Simulation summary

Zn2Fe3Ge (R-3m), spins 120° order by DFT-LDA => D(E) averaged from about 0.2 eV below to about 0.2 eV above E_F 1.140 states/eV per atom, largest atomic spin magnetic moment 1.439 μB, energy referenced to the calculation started from parallel spins 172.9 meV per Fe atom
Ti5In2 (C2/m), -3% uniaxial strain along [001], other dimensions held by r²SCAN => nearest-neighbor distance averaged over all atoms 2.804 Å, minimum first-shell coordination distance d_min of Ti 2.781 Å, largest Ti–ligand distance in the first coordination shell 3.214 Å
Sr₂CdH₆ (#139) by r²SCAN => average volume per atom 13 Å^3/atom
Zr₂Nb₂CN₃ (#44) by r²SCAN-L => D(E) averaged from about 0.2 eV below to about 0.2 eV above E_F 0.492 states/eV per atom
Zn₄S₃Se (#115) by MACE-MPA-0 (machine-learned potential) => average volume per atom 21 Å^3/atom
CdI2-type FeBr2 (P-3m1), spins up-up-down by rVV10+SOC (remark: doubtful: the run may have ended in a false, metastable or unconverged electronic or spin state) => D(E) averaged from about 0.4 eV below to about 0.4 eV above E_F 1.236 states/eV per atom, energy referenced to the calculation started from parallel spins 101.2 meV per Fe atom
NiAg₇ (#225) by r²SCAN => D(E) averaged from about 0.4 eV below to about 0.4 eV above E_F 0.351 states/eV per atom, Hill-averaged shear modulus G_H 35.62 GPa, Young's modulus (Voigt–Reuss–Hill average) 96.76 GPa, C11 174.1 GPa, C12 65.92 GPa, C13 101.5 GPa
BaAuZn₂Si (#107) by MACE-MPA-0 (machine-learned potential) => Hill-averaged shear modulus G_H 25.36 GPa, Young's modulus (Voigt–Reuss–Hill average) 67.01 GPa, C11 94.99 GPa, C12 32.99 GPa, C13 55.67 GPa, C33 86.86 GPa
La₂Sc₂HfZrPt₄ (#21) by rev-vdW-DF2 => average volume per atom 23 Å^3/atom
Co₂AgNi₅ (#3) by PBEsol+DMFT => largest lasting magnetic moment of any d shell in the paramagnetic regime 1.340 μB, instantaneous d-shell moment (maximum over sites) 1.774 μB, quasiparticle mass renormalisation 3.056
AuAl (#11) by DFT-LDA => average volume per atom 17 Å^3/atom
SrAuBi (#187) by DFT-LDA => D(E) averaged from about 0.2 eV below to about 0.2 eV above E_F 0.252 states/eV per atom, Fermi velocity averaged over the Fermi surface 3.952 10⁵ m/s
Sn4CSi3 (Amm2), +0.5% biaxial strain in the (001) plane by GGA-PBEsol => average volume per atom 24 Å^3/atom
PdCoAuIn (#47) by vdW-DF-cx => D(E) averaged from about 0.2 eV below to about 0.2 eV above E_F 1.015 states/eV per atom, Fermi velocity averaged over the Fermi surface 1.935 10⁵ m/s, spin polarization ratio near the Fermi energy -74.41 %, largest atomic spin magnetic moment 1.164 μB
SrV2O5 (Pmmn) by r²SCAN => formation energy per atom -2.9 eV atom⁻¹
C10H4N2S2 (P21/c), +2% biaxial strain in the (010) plane by r²SCAN+D3(BJ) => electron band mass 2.48 mₑ